First-principles data

YBr2F (space group Immm) by r2SCAN+rVV10 → CB effective mass m<sub>n</sub>* within the layers 0.68 m_0, electron density-of-states effective mass 1.0 m_0, effective DOS N<sub>c</sub> (T = 300 K) 2.7e+19 per cm³, gap to the next-higher conduction band 1.50 eV, hole effective mass m<sub>h</sub>* 2.3 m_0, in-plane hole mass 2.0 m_0
GdCrBr6 (space group C2) by r2SCAN+U+rVV10 → CB effective mass m<sub>n</sub>* within the layers 4.7 m_0, electron density-of-states effective mass 3.0 m_0, effective DOS N<sub>c</sub> (T = 300 K) 1.3e+20 per cm³, energy offset of the next same-spin conduction band 0.08 eV, energy separation to the opposite-spin conduction band minimum 1.36 eV, hole effective mass m<sub>h</sub>* 2.6 m_0
monoclinic C<sub>7</sub>H<sub>17</sub>NaO<sub>10</sub> (space group P2<sub>1</sub>, no. 4) by r2SCAN+rVV10 → CB effective mass m<sub>n</sub>* within the layers 6.0 m_0, electron density-of-states effective mass 10 m_0, effective DOS N<sub>c</sub> (T = 300 K) 8e+20 per cm³, gap to the next-higher conduction band 0.06 eV, hole effective mass m<sub>h</sub>* 30 m_0, in-plane hole mass 33 m_0
monoclinic C<sub>6</sub>H<sub>6</sub>NO<sub>6</sub>PZn (space group P2<sub>1</sub>/m, no. 11) by r2SCAN+rVV10 → CB effective mass m<sub>n</sub>* within the layers 9.5 m_0, electron density-of-states effective mass 11 m_0, effective DOS N<sub>c</sub> (T = 300 K) 8.9e+20 per cm³, gap to the next-higher conduction band 0.00 eV, hole effective mass m<sub>h</sub>* 1.9 m_0, in-plane hole mass 1.3 m_0
IrHBr4 (space group C2/c) by r2SCAN+rVV10 → CB effective mass m<sub>n</sub>* within the layers 1.1 m_0, electron density-of-states effective mass 3.6 m_0, effective DOS N<sub>c</sub> (T = 300 K) 1.7e+20 per cm³, gap to the next-higher conduction band 0.04 eV, hole effective mass m<sub>h</sub>* 3.8 m_0, in-plane hole mass 2.8 m_0
monoclinic PtSnS<sub>4</sub> (space group C2/m, no. 12) by r2SCAN+rVV10 → CB effective mass m<sub>n</sub>* within the layers 0.58 m_0, electron density-of-states effective mass 2.3 m_0, effective DOS N<sub>c</sub> (T = 300 K) 8.9e+19 per cm³, gap to the next-higher conduction band 0.63 eV, hole effective mass m<sub>h</sub>* 0.79 m_0, in-plane hole mass 1.1 m_0
monoclinic TiSe<sub>3</sub> (space group P2<sub>1</sub>/m, no. 11) by r2SCAN+rVV10 → CB effective mass m<sub>n</sub>* within the layers 0.35 m_0, electron density-of-states effective mass 2.2 m_0, effective DOS N<sub>c</sub> (T = 300 K) 8.1e+19 per cm³, gap to the next-higher conduction band 0.05 eV, hole effective mass m<sub>h</sub>* 0.72 m_0, in-plane hole mass 0.49 m_0
monoclinic Ti<sub>2</sub>Te<sub>2</sub>O<sub>5</sub>F<sub>5</sub> (space group P2<sub>1</sub>/m, no. 11) by r2SCAN+U+rVV10 → CB effective mass m<sub>n</sub>* within the layers 12 m_0, electron density-of-states effective mass 9.2 m_0, effective DOS N<sub>c</sub> (T = 300 K) 7e+20 per cm³, energy offset of the next same-spin conduction band 0.00 eV, energy separation to the opposite-spin conduction band minimum 0.03 eV, hole effective mass m<sub>h</sub>* 8.6 m_0
monoclinic LiBeGaCl<sub>4</sub> (space group P2<sub>1</sub>/m, no. 11) by r2SCAN+rVV10 → CB effective mass m<sub>n</sub>* within the layers 1.5 m_0, electron density-of-states effective mass 1.3 m_0, effective DOS N<sub>c</sub> (T = 300 K) 3.9e+19 per cm³, gap to the next-higher conduction band 0.10 eV, hole effective mass m<sub>h</sub>* 1.0 m_0, in-plane hole mass 1.6 m_0
orthorhombic LaI<sub>2</sub>Br (space group Cmcm, no. 63) by r2SCAN+rVV10 → CB effective mass m<sub>n</sub>* within the layers 2.0 m_0, electron density-of-states effective mass 1.8 m_0, effective DOS N<sub>c</sub> (T = 300 K) 6.3e+19 per cm³, gap to the next-higher conduction band 0.08 eV, hole effective mass m<sub>h</sub>* 0.90 m_0, in-plane hole mass 0.66 m_0
triclinic La<sub>2</sub>Bi<sub>7</sub>O<sub>14</sub> (space group P1, no. 1) by r2SCAN → CB effective mass m<sub>n</sub>* within the layers 3.4 m_0, electron density-of-states effective mass 6.3 m_0, effective DOS N<sub>c</sub> (T = 300 K) 4e+20 per cm³, energy offset of the next same-spin conduction band 2.31 eV, hole effective mass m<sub>h</sub>* 5.0 m_0, in-plane hole mass 3.5 m_0
orthorhombic YInS<sub>3</sub> (space group Ama2, no. 40) by r2SCAN+rVV10 → CB effective mass m<sub>n</sub>* within the layers 0.43 m_0, electron density-of-states effective mass 1.3 m_0, effective DOS N<sub>c</sub> (T = 300 K) 3.9e+19 per cm³, gap to the next-higher conduction band 0.00 eV, hole effective mass m<sub>h</sub>* 1.2 m_0, in-plane hole mass 2.2 m_0
TlRuBr6 (space group C2/m) by r2SCAN+rVV10 → CB effective mass m<sub>n</sub>* within the layers 3.3 m_0, electron density-of-states effective mass 5.9 m_0, effective DOS N<sub>c</sub> (T = 300 K) 3.6e+20 per cm³, energy offset of the next same-spin conduction band 0.01 eV, hole effective mass m<sub>h</sub>* 5.2 m_0, in-plane hole mass 5.4 m_0
orthorhombic AsO<sub>2</sub> (space group Pnma, no. 62) by r2SCAN+rVV10 → CB effective mass m<sub>n</sub>* within the layers 0.79 m_0, electron density-of-states effective mass 2.1 m_0, effective DOS N<sub>c</sub> (T = 300 K) 7.5e+19 per cm³, gap to the next-higher conduction band 0.00 eV, hole effective mass m<sub>h</sub>* 3.7 m_0, in-plane hole mass 5.5 m_0
monoclinic Cu<sub>2</sub>GeF<sub>8</sub> (space group C2/m, no. 12) by r2SCAN+rVV10 → CB effective mass m<sub>n</sub>* within the layers 30 m_0, electron density-of-states effective mass 15 m_0, effective DOS N<sub>c</sub> (T = 300 K) 1.4e+21 per cm³, energy offset of the next same-spin conduction band 0.13 eV, hole DOS mass m<sub>dh</sub> 43 m_0, valence-band effective DOS at room temperature 7e+21 per cm³
monoclinic InAlF<sub>6</sub> (space group C2/m, no. 12) by r2SCAN+rVV10 → CB effective mass m<sub>n</sub>* within the layers 0.56 m_0, electron density-of-states effective mass 0.60 m_0, effective DOS N<sub>c</sub> (T = 300 K) 1.2e+19 per cm³, hole effective mass m<sub>h</sub>* 5.0 m_0, in-plane hole mass 7.5 m_0, hole DOS mass m<sub>dh</sub> 11 m_0